{"formula": "Co3C2O10Se2", "sg": "C2/m, #12", "xc": "r²SCAN+U", "max. atomic moment [μ_B]": 2.62, "μ_0M_s [T]": 0.00, "lowest energy among non-FM spin configurations, referenced to FM [meV per magnetic atom]": -11}
{"formula": "CrAlZnO4", "sg": "P-4m2, #115", "xc": "r²SCAN+U", "max. atomic moment [μ_B]": 2.42, "μ_0M_s [T]": 0.00, "lowest energy among non-FM spin configurations, referenced to FM [meV per magnetic atom]": -28}
{"formula": "MnCoBa2O6", "sg": "Cmc2_1, #36", "xc": "r²SCAN+U", "max. atomic moment [μ_B]": 2.57, "μ_0M_s [T]": 0.00, "lowest energy among non-FM spin configurations, referenced to FM [meV per magnetic atom]": -12}
{"formula": "Ti3Mn4Li9O16", "sg": "P-1, #2", "xc": "r2SCAN meta-GGA", "remark": "the magnetic order is undecided", "max. atomic moment [μ_B]": 3.64, "μ_0M_s [T]": 0.32, "modulus of the electron spin polarization P(EF) [%]": 29, "lowest energy among non-FM spin configurations, referenced to FM [meV per magnetic atom]": -31}
{"formula": "CuMnH2F6", "sg": "P2_1/c, #14", "xc": "r²SCAN+U", "max. atomic moment [μ_B]": 4.09, "μ_0M_s [T]": 0.40, "lowest energy among non-FM spin configurations, referenced to FM [meV per magnetic atom]": 6}
{"formula": "MnFe2B4", "sg": "Immm", "xc": "r2SCAN meta-GGA", "max. atomic moment [μ_B]": 2.41, "μ_0M_s [T]": 0.00, "modulus of the electron spin polarization P(EF) [%]": 0.0, "lowest energy among non-FM spin configurations, referenced to FM [meV per magnetic atom]": -34}
{"formula": "Ta3CrO6", "sg": "P6_3/mcm, #193", "xc": "DFT (PBE)", "max. atomic moment [μ_B]": 2.45, "μ_0M_s [T]": 0.00, "modulus of the electron spin polarization P(EF) [%]": 0.0, "lowest energy among non-FM spin configurations, referenced to FM [meV per magnetic atom]": -7}
{"formula": "Pd4Co5Lu", "sg": "I4/mmm, #139", "xc": "r2SCAN meta-GGA", "remark": "the magnetic order is undecided", "max. atomic moment [μ_B]": 2.13, "μ_0M_s [T]": 0.87, "modulus of the electron spin polarization P(EF) [%]": 69, "lowest energy among non-FM spin configurations, referenced to FM [meV per magnetic atom]": 0.0}
{"formula": "Mn2F7", "sg": "P21/m", "xc": "r²SCAN+rVV10", "max. atomic moment [μ_B]": 3.23, "μ_0M_s [T]": 0.00, "lowest energy among non-FM spin configurations, referenced to FM [meV per magnetic atom]": -1}
{"formula": "K3Ni4Cr2F18", "sg": "C2", "xc": "r²SCAN+U+rVV10", "remark": "the magnetic order is undecided", "max. atomic moment [μ_B]": 2.41, "μ_0M_s [T]": 0.27, "lowest energy among non-FM spin configurations, referenced to FM [meV per magnetic atom]": -2}
{"formula": "PdCeGe2", "sg": "Cmcm, #63", "xc": "r2SCAN meta-GGA", "max. atomic moment [μ_B]": 0.98, "μ_0M_s [T]": 0.00, "modulus of the electron spin polarization P(EF) [%]": 0.0, "lowest energy among non-FM spin configurations, referenced to FM [meV per magnetic atom]": -4}
{"formula": "NiFeO(AsO4)", "sg": "Imma", "xc": "r2SCAN meta-GGA", "max. atomic moment [μ_B]": 3.85, "μ_0M_s [T]": 0.00, "lowest energy among non-FM spin configurations, referenced to FM [meV per magnetic atom]": -75}
{"formula": "AlNiTi", "sg": "P6_3/mmc, #194", "xc": "r2SCAN meta-GGA", "remark": "the magnetic order is undecided", "max. atomic moment [μ_B]": 0.52, "μ_0M_s [T]": 0.00, "modulus of the electron spin polarization P(EF) [%]": 0.0, "lowest energy among non-FM spin configurations, referenced to FM [meV per magnetic atom]": -2}
{"formula": "CoRb4O2I2", "sg": "Immm, #71", "xc": "r²SCAN+rVV10", "max. atomic moment [μ_B]": 2.00, "μ_0M_s [T]": 0.00, "lowest energy among non-FM spin configurations, referenced to FM [meV per magnetic atom]": -185}
{"formula": "WHfI7", "sg": "Cm, #8", "xc": "r²SCAN+rVV10", "max. atomic moment [μ_B]": 1.54, "μ_0M_s [T]": 0.00}
{"formula": "RhMn2P2", "sg": "P-4m2, #115", "xc": "r2SCAN meta-GGA", "max. atomic moment [μ_B]": 3.27, "μ_0M_s [T]": 0.00, "modulus of the electron spin polarization P(EF) [%]": 0.0, "lowest energy among non-FM spin configurations, referenced to FM [meV per magnetic atom]": -9}
{"formula": "Mn4RbAsTe3", "sg": "Cmcm, #63", "xc": "r²SCAN+rVV10", "max. atomic moment [μ_B]": 4.04, "μ_0M_s [T]": 0.00, "lowest energy among non-FM spin configurations, referenced to FM [meV per magnetic atom]": -381}
{"formula": "Rb2MnCl5", "sg": "P4/mmm", "xc": "r²SCAN+U", "max. atomic moment [μ_B]": 3.78, "μ_0M_s [T]": 0.00, "lowest energy among non-FM spin configurations, referenced to FM [meV per magnetic atom]": -53}
{"formula": "RbHgF4", "sg": "Cmmm", "xc": "HSE06 hybrid DFT", "max. atomic moment [μ_B]": 0.35, "μ_0M_s [T]": 0.00, "lowest energy among non-FM spin configurations, referenced to FM [meV per magnetic atom]": -14}
{"formula": "GdNiSb", "sg": "F-43m", "xc": "r2SCAN meta-GGA", "max. atomic moment [μ_B]": 7.04, "μ_0M_s [T]": 0.00, "lowest energy among non-FM spin configurations, referenced to FM [meV per magnetic atom]": -4}
{"formula": "Mn2PN3", "sg": "Cmc2_1, #36", "xc": "r2SCAN meta-GGA", "max. atomic moment [μ_B]": 3.78}
{"formula": "PtPdCuTlO4", "sg": "C2/m, #12", "xc": "HSE06+D3", "max. atomic moment [μ_B]": 0.67, "μ_0M_s [T]": 0.00}
{"formula": "chromium oxyhydroxide", "sg": "P2_12_12_1, #19", "xc": "r²SCAN+U+rVV10", "max. atomic moment [μ_B]": 2.42, "μ_0M_s [T]": 0.00, "lowest energy among non-FM spin configurations, referenced to FM [meV per magnetic atom]": -4.5}
{"formula": "NaGdCuI5", "sg": "P-1", "xc": "r2SCAN meta-GGA", "max. atomic moment [μ_B]": 7.00, "μ_0M_s [T]": 0.26, "lowest energy among non-FM spin configurations, referenced to FM [meV per magnetic atom]": 0.0}
{"formula": "Cr5O8", "sg": "C2/m, #12", "xc": "r2SCAN meta-GGA", "max. atomic moment [μ_B]": 2.21, "μ_0M_s [T]": 0.74, "modulus of the electron spin polarization P(EF) [%]": 100, "lowest energy among non-FM spin configurations, referenced to FM [meV per magnetic atom]": -86}
{"formula": "Cs2Co2O5", "sg": "R-3m", "xc": "r²SCAN+U", "max. atomic moment [μ_B]": 2.78, "μ_0M_s [T]": 0.00, "lowest energy among non-FM spin configurations, referenced to FM [meV per magnetic atom]": -534}
{"formula": "TiMnNiO4", "sg": "Imma, #74", "xc": "r2SCAN meta-GGA", "max. atomic moment [μ_B]": 3.87, "μ_0M_s [T]": 0.46, "lowest energy among non-FM spin configurations, referenced to FM [meV per magnetic atom]": -59}
{"formula": "MnLi2S2", "sg": "Fdd2, #43", "xc": "r2SCAN meta-GGA", "max. atomic moment [μ_B]": 4.13, "μ_0M_s [T]": 0.00, "lowest energy among non-FM spin configurations, referenced to FM [meV per magnetic atom]": -116}
{"formula": "Mn2Rh4AlGe", "sg": "P4/mmm", "xc": "r2SCAN meta-GGA", "max. atomic moment [μ_B]": 3.85, "μ_0M_s [T]": 0.98, "modulus of the electron spin polarization P(EF) [%]": 44, "lowest energy among non-FM spin configurations, referenced to FM [meV per magnetic atom]": 100}
{"formula": "VMnF6", "sg": "R-3, #148", "xc": "DFT (PBE)", "max. atomic moment [μ_B]": 4.05, "μ_0M_s [T]": 0.00, "lowest energy among non-FM spin configurations, referenced to FM [meV per magnetic atom]": -16}
{"formula": "RhOCl2", "sg": "P4_2/mcm, #132", "xc": "r²SCAN+rVV10", "max. atomic moment [μ_B]": 0.89, "μ_0M_s [T]": 0.00, "modulus of the electron spin polarization P(EF) [%]": 0.0, "lowest energy among non-FM spin configurations, referenced to FM [meV per magnetic atom]": -10}
{"formula": "Mn3Ir3Ge2B", "sg": "P-62m", "xc": "r2SCAN meta-GGA", "remark": "the magnetic order is undecided", "max. atomic moment [μ_B]": 3.34, "μ_0M_s [T]": 0.00, "modulus of the electron spin polarization P(EF) [%]": 0.0, "lowest energy among non-FM spin configurations, referenced to FM [meV per magnetic atom]": -3}